Calculated properties

* SiH2Cl2 on pristine TiN(111) with an outermost Ti layer, coverage 1.08 per nm², reacted: split into SiH2 (on Ti) and 2 × Cl (on Ti), 2 Si-Cl bonds opened: vdW-DF2 (remark: the same calculation in r2SCAN+rVV10 missed its lab check; other products may be lower) reactive chemisorption energy, gas-phase reference (negative = exothermic) -5.93 eV
* wurtzite GaN (space group P63mc), interstitial H, charge 0, spin 1/2, about C3v symmetry, nucleus: Ga with 4 N at 1.94 to 1.96 Å, 3.8 Å from the atom with the most spin, mean of 3 alike: HSE (remark: this charge is never the stable one; rough, as it's sensitive to the k-mesh; the isotropic part lacks core polarization) smallest-magnitude principal value of the ⁶⁹Ga hyperfine tensor 7.75 MHz, intermediate-magnitude principal value of the ⁶⁹Ga hyperfine tensor 8.20 MHz, ⁶⁹Ga A-tensor eigenvalue of largest magnitude 11.1 MHz
* one nickel atom on free-standing monolayer 1H-MoSe2 with a vacancy of one molybdenum and all its six selenium neighbours, as adsorbed: r²SCAN+rVV10 (remark: this method missed its lab check) distance of the atom from the monolayer mid-plane 0.28 Å
* coincidence interface of Rh(111) with β-Si3N4(0001), 25:3 lattice match, 30° rotation, strains of 2% and 2% in Si3N4: RPBE (remark: the same calculation in r2SCAN missed its lab check; an idealized interface) adhesion energy 1.79 J/m^2
* amorphous 2:3:1 indium-gallium-zinc oxide, O atom (bonded to 3 Ga; 3.59 Å from the defect) at an O vacancy (charge 0; the missing O was bonded to 2 In and 1 Ga; nearest metals In at 2.2 Å, In at 2.3 Å, Ga at 2.9 Å, In at 3.0 Å and Zn at 3.4 Å): r²SCAN (remark: such values missed their lab check; a learned potential made the glass; it may ionize in a larger cell) ¹⁷O quadrupolar coupling constant C_Q 5.43 MHz, asymmetry parameter η of the electric field gradient tensor 0.32
* cubic Ir-Al compound IrAl (space group Pm-3m, cubic), Ru substituting for Al at the (110) antiphase boundary, 1/2[1-11] shift, after a sideways translation away from the ideal geometry: r²SCAN (remark: not checked against measurements; the guest's magnetic state differs between sites) E_seg at the site nearest the fault plane, negative for binding -0.729 eV
* gas-phase reaction Hf(OMe)3(OiPr) → Hf(OH)(OMe)3 + propene: CCSD(T)//PBE0-D3(BJ) (remark: not checked against measurements) heat of reaction at 298 K (ΔH, negative if exothermic) 66.6 kJ mol⁻¹
* gas-phase dissociative ionization e⁻ + Zn(dmae)2 → Zn(dmae)⁺ + dmae + 2 e⁻, dmae: 2-dimethylaminoethoxo: ωB97M-V//ωB97X-D3(BJ) (remark: not checked against measurements) thermochemical onset at 0 K 10.82 eV
* an adlayer of atomic H on Al-terminated γ-TiAl(110), 1.37 nm² cell: r²SCAN+rVV10//rev-vdW-DF2 (remark: not checked against measurements; the slab's lower magnetic state isn't used) adsorbate formation energy averaged over the layer, 0.7 nm⁻², with the chemical potential set by H2(g) -0.64 eV, adsorbate formation energy averaged over the layer, 2.2 nm⁻², with the chemical potential set by H2(g) -0.65 eV, adsorbate formation energy averaged over the layer, 4.4 nm⁻², with the chemical potential set by H2(g) -0.63 eV, adsorbate formation energy averaged over the layer, 6.6 nm⁻², with the chemical potential set by H2(g) -0.57 eV, adsorbate formation energy averaged over the layer, 8.8 nm⁻², with the chemical potential set by H2(g) -0.51 eV, adsorbate formation energy averaged over the layer, 11.0 nm⁻², with the chemical potential set by H2(g) -0.44 eV
* decomposition of adsorbed Si2H6 to adsorbed SiH3SiH2 and adsorbed H on silicon-terminated C54 TiSi2(111) with 10.3 preadsorbed chlorine atoms per square nanometer, 1.36 nm² surface supercell: rev-vdW-DF2 (remark: this method missed its lab check on clean surfaces' barriers; the surface itself rearranges; the layer rearranges into a lower form than its reference; an adsorbed state may be short-lived; the layer rearranges into a higher form than its reference, and a lower one may exist; the layer has a lower arrangement that the search missed; the barrier may be too high, as the path starts above the reactants' lowest state; counts from the reactant's rearranged layer; the top may be too high, as its layer is in a higher form than the reactant's; may include a further rebuilding of the surface) reverse barrier referenced to the products adsorbed separately 1.84 eV
* otherwise hydrogen-covered 4H-SiC(0001), reaction CH3* → CH3(g) (desorption of a radical) at a surface Si atom, H on an adjacent Si, 0.98 nm² surface cell: RPBE//r²SCAN+rVV10 (remark: not checked against measurements) desorption reaction energy 3.28 eV
* SiO2(101) surface (α-cristobalite) bearing 4.9 OH/nm² as single silanols, reaction O-H* + Si(nPr)(OMe)3 → O-Si(OMe)3* + C3H8 (first ligand exchange), surface cell area 1.63 nm²: HSE06-D3(BJ)//r²SCAN+rVV10 (remark: not checked against measurements) E_ads before reaction (negative = bound) -1.19 eV, ΔE_rxn from the separated reactants to the separated products -1.98 eV, reaction energy ΔE, separated reactants → separated products, at the most favorable site found -2.13 eV, E_rxn with the gaseous product still adsorbed, relative to the separated reactants -2.09 eV, ΔE_des of the gaseous product 0.12 eV
* a parallel bilayer of ZrS2 on H-MoTe2 in AbA CaB stacking, sites lettered from the bottom, anions in capitals, strained to a common lattice: rev-vdW-DF2 with spin-orbit coupling (remark: not checked against measurements; rough, as the gap is nearly or fully closed) valence-band maximum (VBM) at K vs. vacuum above the slab -5.486 eV, fraction of the VBM probability density in layer 1 from the bottom 100 %, fraction of the VBM probability density in layer 2 from the bottom 0.00 %, CB edge position (M point) vs. top vacuum level -5.619 eV, fraction of the CBM probability density in layer 1 from the bottom 1 %, fraction of the CBM probability density in layer 2 from the bottom 99 %
* H⁺ dissociation from C3H5N2⁺ (the conjugate acid of C3H4N2) in aqueous medium, ligand, in any protonation state: imidazole: PBE0-D3(BJ)/SMD//B3LYP-D4 with 12 explicit outer waters (remark: the method's mean absolute error on like measurements is 1.6 log units) pK_a at 25 °C 5.4
* the gas-phase dissociation SiBr2I → SiBrI + Br: B2GP-PLYP-D3(BJ)//ωB97X-D3(BJ) (remark: not checked against measurements) D_0 2.26 eV
* SiF4 on the bare Ta-terminated θ-TaN(0001) surface, coverage 1.12 per nm², reacted: split into SiF3 (on Ta) and F (on Ta), 1 Si-F bond opened: r²SCAN+rVV10 (remark: this method missed its lab check; the surface is metastable, as it has a lower form; other products may be lower) reactive chemisorption energy, gas-phase reference (negative = exothermic) -2.46 eV